Calculated properties

Compound & System & Theory & Remark & Result \\
\hline
clean (111) surface of iridium & O atom (in C4CrO4; bonded to C; O-C 1.17 Å) of reacted Cr(CO)6 (split into C4CrO4 (on Ir) and 2 × CO (on Ir)), areal coverage of 0.98 per square nanometer & r2SCAN ΔSCF on r2SCAN+rVV10 geometries & its lab check passed, but had no case like this; other products may be lower & Fermi-referenced O 1s XPS binding energy calibrated to a single measured peak 530.76 eV \\
α-cristobalite SiO2(101) with 4.9 single silanols per nm² & surface O atom (bonded to H and Si, and to Ge of the adsorbate; donating an H bond to O; level with the adsorbate-free surface's top heavy atom) beside intact adsorbed GeCl2, coverage 0.61 per nm² & r2SCAN ΔSCF on r2SCAN+rVV10 geometries & its lab check passed, but had no case like this & O 1s core-level binding energy (CLBE, from the surface's pre-adsorption vacuum level, aligned to one measured peak) 539.28 eV; binding energy offset of the oxygen 1s photoemission peak from the substrate's own peak 1.31 eV; initial-state contribution to the substrate-referenced oxygen 1s binding-energy shift 1.40 eV; O 1s final-state shift vs. the substrate line -0.09 eV \\
bare Cu(111) & O atom (bonded to H and C; donating an H bond to O) of intact adsorbed acetylacetone (enol), coverage 1.14 per nm² & PBEsol ΔSCF on r2SCAN+rVV10 geometries & its lab check passed, but had no case like this & Fermi-referenced O 1s XPS binding energy calibrated to a single measured peak 532.84 eV \\
bare Si(100), with buckled dimers (p(2×2)) & O atom (bonded to N) of intact adsorbed N2O, coverage 0.85 per nm² & PBEsol ΔSCF on r2SCAN+rVV10 geometries & at best metastable, as a reacted form is lower; less sure, as electrons probably drifted into a level that the hole pulls down & O 1s core-level binding energy (CLBE, from the surface's pre-adsorption vacuum level, aligned to one measured peak) 535.93 eV \\
hydroxylated monoclinic HfO₂(001) surface (7.6 bridging OH/nm²) & O atom (in C2H3O2; bonded to C; accepting 2 H bonds from O) of reacted acetic acid (split into C2H3O2 (on Hf) and H (on O)), areal coverage of 0.95 per square nanometer & r2SCAN ΔSCF on r2SCAN+rVV10 geometries & its lab check passed, but had no case like this; other products may be lower & O 1s core-level binding energy (CLBE, from the surface's pre-adsorption vacuum level, aligned to one measured peak) 536.70 eV; binding energy offset of the oxygen 1s photoemission peak from the substrate's own peak 1.40 eV; initial-state contribution to the substrate-referenced oxygen 1s binding-energy shift 0.16 eV; O 1s final-state shift vs. the substrate line 1.24 eV \\
amorphous HfO2 and amorphous SiO2 between TiN(001) electrodes with 1.7 more O per nm² & O atom (bonded to 1 Si at 1.62 Å and 1 Ti at 1.84 Å with an angle of 133°; 2.0 Å into the amorphous SiO2 from the electrode's outer plane) in a stack & r2SCAN ΔSCF & atoms' shifts narrowly missed their lab check; one small model of the interface; the oxide's binding energies are probably too high & XPS binding energy of O 1s with respect to the Fermi level, calibrated to a single experimental line 530.31 eV \\
bare alpha-Al₂O₃ (0001) & surface O atom (bonded to 2 Al, and to Si of the adsorbate; 0.4 Å above the adsorbate-free surface's top heavy atom) beside reacted SiHMe3 (split into C2H7Si (on Al and O) and CH3 (on Al)), areal coverage of 0.73 per square nanometer & HSE06 ΔSCF on r2SCAN+rVV10 geometries & its lab check passed, but had no case like this; other products may be lower & O 1s core-level binding energy (CLBE, from the surface's pre-adsorption vacuum level, aligned to one measured peak) 536.73 eV; binding energy offset of the oxygen 1s photoemission peak from the substrate's own peak 1.49 eV \\
pristine TiN(100) & O atom (bonded to C, and to Ti of the surface) of intact adsorbed CF3COOH, areal coverage of 0.86 per square nanometer & PBEsol ΔSCF on r2SCAN+rVV10 geometries & its lab check passed, but had no case like this; at best metastable, as a reacted form is lower & Fermi-referenced O 1s XPS binding energy calibrated to a single measured peak 531.67 eV \\
hydroxylated monoclinic ZrO₂(1̄11) surface (4.5 bridging OH/nm²) & O atom (in HO2; bonded to H and O, and to Zr of the surface; donating an H bond to O) of reacted H2O2 (split into HO2 (on Zr) and H (on O)), areal coverage of 0.75 per square nanometer & r2SCAN ΔSCF on r2SCAN+rVV10 geometries & its lab check passed, but had no case like this; other products may be lower; less sure, as electrons probably drifted into a level that the hole pulls down & O 1s core-level binding energy (CLBE, from the surface's pre-adsorption vacuum level, aligned to one measured peak) 538.01 eV; binding energy offset of the oxygen 1s photoemission peak from the substrate's own peak 3.34 eV; O 1s final-state shift vs. the substrate line 0.70 eV \\
monoclinic HfO₂(001) film with TaN(001) top and bottom electrodes & O atom (bonded to 2 Hf at 2.05 to 2.12 Å and 2 Ta at 2.27 to 2.49 Å; 1.8 Å into the monoclinic HfO2(001) from the electrode's outer plane) in a stack & r2SCAN ΔSCF & atoms' shifts narrowly missed their lab check; one small model of the interface; the stack has a lower, rebuilt form; the oxide's binding energies are probably too high & XPS binding energy of O 1s with respect to the Fermi level, calibrated to a single experimental line 531.43 eV \\
metal-insulator-metal stack of monoclinic (010) HfO₂ with (001) TiN electrodes and an additional oxygen dose of 7.5 × 10¹⁴ atoms/cm² & O atom (bonded to 4 Hf at 2.06 to 2.38 Å; 4.5 Å into the monoclinic HfO2(010) from the electrode's outer plane) in a stack & r2SCAN ΔSCF & atoms' shifts narrowly missed their lab check; one small model of the interface; the oxide's binding energies are probably too high & XPS binding energy of O 1s with respect to the Fermi level, calibrated to a single experimental line 530.89 eV \\
adsorbate-free hexagonal La₂O₃(0001) & surface O atom (bonded to 3 La, and to Hf of the adsorbate; 0.5 Å above the adsorbate-free surface's top heavy atom) beside the adsorbed product of the step Hf(NMe2)4 → Hf(NMe2)3* + NMe2*, areal coverage of 0.83 per square nanometer & r2SCAN ΔSCF on r2SCAN+rVV10 geometries & its lab check passed, but had no case like this; the product may have lower forms; a little less sure, as it converged slowly & O 1s core-level binding energy (CLBE, from the surface's pre-adsorption vacuum level, aligned to one measured peak) 533.40 eV \\
TiN(111)–orthorhombic Hf₀.₅Zr₀.₅O₂–TiN(111) sandwich structure with its oxygen content raised by 5.6 atoms/nm² & added O atom (bonded to 6 Ti at 2.12 to 2.25 Å; 1.1 Å into the electrode from the electrode's outer plane that the polarization points towards) at O on N's site (1.1 Å into the electrode from the electrode's outer plane that the polarization points towards) in a stack & r2SCAN ΔSCF & atoms' shifts narrowly missed their lab check; one small model of the interface; the oxide has a head-to-head domain wall & XPS binding energy of O 1s with respect to the Fermi level, calibrated to a single experimental line 532.03 eV \\
pristine RuAl(110) & O atom (bonded to C, and to Ru of the surface; one of 2 alike) of intact adsorbed CO2, areal coverage of 1.00 per square nanometer & RPBE ΔSCF on r2SCAN+rVV10 geometries & its lab check passed, but had no case like this & Fermi-referenced O 1s XPS binding energy calibrated to a single measured peak 530.75 eV \\
amorphous InGaZnO₄ with 6.9 OH groups/nm² & O atom (in F4HOW; bonded to H and W, and to Ga of the surface) of the adsorbed product of the step O-WF5* + H2O → O-WF4(OH)* + HF (earlier: WF6 binds at O-H and loses F as HF), areal coverage of 0.86 per square nanometer & PBEsol ΔSCF on r2SCAN+rVV10 geometries & its lab check passed, but had no case like this; one small patch, and a learned potential made the glass; the surface is metastable, as it has a lower form; the product may have lower forms & O 1s core-level binding energy (CLBE, from the surface's pre-adsorption vacuum level, aligned to one measured peak) 537.64 eV; binding energy offset of the oxygen 1s photoemission peak from the substrate's own peak 2.99 eV \\
hydroxylated tetragonal SrTiO3(001), SrO-ended, with 3.3 OH that bridge two Sr and 3.3 lattice OH per nm² & surface O atom (bonded to 2 Ti and 4 Sr; 3.3 Å below the surface's top heavy atom; one of 12 alike) & r2SCAN ΔSCF on r2SCAN+rVV10 geometries & its lab check passed, but had no case like this; the real surface's full reconstruction is left out; the surface is metastable, as it has a lower form & O 1s binding energy (referenced to the vacuum level, calibrated to one measured line) 532.76 eV; binding energy offset of the oxygen 1s photoemission peak from the substrate's own peak 0.28 eV; initial-state contribution to the substrate-referenced oxygen 1s binding-energy shift 0.16 eV; O 1s final-state shift vs. the substrate line 0.12 eV \\
gaseous tetraisopropoxohafnium (Hf(OiPr)4) & O atom (bonded to C and Hf; one of 4 alike), isolated, in vacuum & RPBE ΔSCF on r2SCAN+rVV10 geometries & its lab check passed, but lacked some of these elements & O 1s binding energy (referenced to the vacuum level, calibrated to one measured line) 536.26 eV; O 1s binding energy shift relative to O bonded to 2 H in gas-phase H₂O -3.64 eV \\
Mo(110)-(2×1) with 0.5 ML of O in threefold hollow sites & O atom (bonded to C, and to 2 Mo of the surface) of intact adsorbed RuCpEt(CO)2, areal coverage of 0.89 per square nanometer & RPBE ΔSCF on r2SCAN+rVV10 geometries & its lab check passed, but had no case like this & Fermi-referenced O 1s XPS binding energy calibrated to a single measured peak 531.66 eV \\
surface-hydroxylated bixbyite-structured In₂O₃(111) bearing 3.4 bridge-bonded OH per nm² & surface O atom (bonded to H and 3 In; 0.3 Å below the surface's top heavy atom; one of 3 alike) & r2SCAN ΔSCF on r2SCAN+rVV10 geometries & - & O 1s binding energy (referenced to the vacuum level, calibrated to one measured line) 536.43 eV; binding energy offset of the oxygen 1s photoemission peak from the substrate's own peak 2.56 eV; initial-state contribution to the substrate-referenced oxygen 1s binding-energy shift 1.47 eV; O 1s final-state shift vs. the substrate line 1.09 eV \\
H/4H-SiC(0001) (1 ML, atop Si) & O atom (in OH; bonded to H, and to Si of the surface; donating an H bond to O) of reacted H2O2 (split into OH (with H from the slab, on Si) and H2O (with no bond to the surface)), areal coverage of 1.02 per square nanometer & PBEsol ΔSCF on r2SCAN+rVV10 geometries & other products may be lower & O 1s core-level binding energy (CLBE, from the surface's pre-adsorption vacuum level, aligned to one measured peak) 536.56 eV \\
Ru(0001) with one hcp-bound O atom per four top-layer Ru atoms (2×2 periodicity) & surface O atom (bonded to 3 Ru, and to Zr of the adsorbate; 0.1 Å above the adsorbate-free surface's top heavy atom) beside intact adsorbed ZrCp(NMe2)3, areal coverage of 0.99 per square nanometer & RPBE ΔSCF on r2SCAN+rVV10 geometries & its lab check passed, but had no case like this & Fermi-referenced O 1s XPS binding energy calibrated to a single measured peak 530.64 eV \\
(2×1)-reconstructed Ge(100) surface with one Ge–OH and one Ge–H per dimer, all Ge–OH on the same side of the row & surface O atom (bonded to Ge, and to Si of the adsorbate; level with the adsorbate-free surface's top heavy atom) beside the adsorbed product of the step O-H* + SiMe3(NMe2) → O-SiMe3* + HNMe2, areal coverage of 0.78 per square nanometer & HSE06 ΔSCF on r2SCAN+rVV10 geometries & its lab check passed, but had no case like this; the product may have lower forms & O 1s core-level binding energy (CLBE, from the surface's pre-adsorption vacuum level, aligned to one measured peak) 535.24 eV \\
clean (0001) surface of cobalt & O atom (in C5MoO5; bonded to C and Mo) of reacted Mo(CO)6 (split into C5MoO5 (on Co) and CO (on Co)), areal coverage of 1.19 per square nanometer & PBEsol ΔSCF on r2SCAN+rVV10 geometries & its lab check passed, but had no case like this; other products may be lower & Fermi-referenced O 1s XPS binding energy calibrated to a single measured peak 531.17 eV \\
distorted, bare (100) slab of cubic TaN & O atom (bonded to Ta of the surface) of reacted N2O (split into N2 (on Ta) and O (on Ta)), areal coverage of 0.65 per square nanometer & RPBE ΔSCF on r2SCAN+rVV10 geometries & its lab check passed, but had no case like this; the thin slab distorts; the surface is metastable, as it has a lower form; the slab is probably too thin, so it may be 0.4 eV off; other products may be lower & Fermi-referenced O 1s XPS binding energy calibrated to a single measured peak 529.99 eV \\
TiN(001)/a-ZrO₂/TiN(001) stack with 5.2 extra O atoms per nm² & O atom (bonded to 1 Ti at 1.87 Å and 2 Zr at 2.14 to 2.25 Å; 2.0 Å into the amorphous ZrO2 from the electrode's outer plane) in a stack & PBEsol ΔSCF on r2SCAN geometries & atoms' shifts narrowly missed their lab check; one small model of the interface; the oxide's binding energies are probably too high & XPS binding energy of O 1s with respect to the Fermi level, calibrated to a single experimental line 530.19 eV \\
bare (001) surface of C54-TiSi₂ & O atom (bonded to O, and to Ti of the surface) of intact adsorbed O2, areal coverage of 0.64 per square nanometer & RPBE ΔSCF on r2SCAN+rVV10 geometries & its lab check passed, but had no case like this; the thin slab distorts; the surface is metastable, as it has a lower form; at best metastable, as a reacted form is lower & Fermi-referenced O 1s XPS binding energy calibrated to a single measured peak 531.14 eV \\
amorphous Al2O3 on amorphous SiO2 & mean line of the regular O atoms inside the amorphous SiO2 in a stack & r2SCAN ΔSCF on HSE06 geometries & one small model of the interface; includes this model's interface dipole & O 1s core-electron binding energy (CEBE) relative to Ev of amorphous Al₂O₃, after one-point calibration to experiment 530.14 eV \\
pristine AlN(101̄0) & O atom (in ClMoO2; bonded to Mo, and to Al of the surface) of the adsorbed product of the step MoO2Cl2 → MoO2Cl* + Cl*, areal coverage of 1.08 per square nanometer & HSE06 ΔSCF on r2SCAN+rVV10 geometries & its lab check passed, but had no case like this; the product may have lower forms & O 1s core-level binding energy (CLBE, from the surface's pre-adsorption vacuum level, aligned to one measured peak) 535.63 eV \\
bare (010)-oriented β-Ga₂O₃ surface & O atom (in ClMoO2; bonded to Mo) of the adsorbed product of the step MoO2Cl2 → MoO2Cl* + Cl*, areal coverage of 0.73 per square nanometer & PBEsol ΔSCF on r2SCAN+rVV10 geometries & its lab check passed, but had no case like this; the surface is metastable, as it has a lower form; the product may have lower forms; less sure, as electrons probably drifted into a level that the hole pulls down & O 1s core-level binding energy (CLBE, from the surface's pre-adsorption vacuum level, aligned to one measured peak) 537.34 eV; binding energy offset of the oxygen 1s photoemission peak from the substrate's own peak 0.92 eV \\
gaseous tricarbonyl(nitrosyl)cobalt (Co(CO)3(NO)) & O atom (bonded to N), isolated, in vacuum & RPBE ΔSCF on r2SCAN+rVV10 geometries & - & O 1s binding energy (referenced to the vacuum level, calibrated to one measured line) 540.12 eV; O 1s binding energy shift relative to O bonded to 2 H in gas-phase H₂O 0.22 eV \\
clean (101̄0) surface of wurtzite ZnO & surface O atom (bonded to 3 Zn, and to Hf of the adsorbate; 1.0 Å below the adsorbate-free surface's top heavy atom; one of 2 alike) beside the adsorbed product of the step HfCl3* → HfCl2* + Cl* (earlier: HfCl4 dissociates at its bond to Cl), areal coverage of 0.75 per square nanometer & HSE06 ΔSCF on r2SCAN+rVV10 geometries & its lab check passed, but had no case like this; the product may have lower forms & O 1s core-level binding energy (CLBE, from the surface's pre-adsorption vacuum level, aligned to one measured peak) 535.71 eV; binding energy offset of the oxygen 1s photoemission peak from the substrate's own peak 0.34 eV \\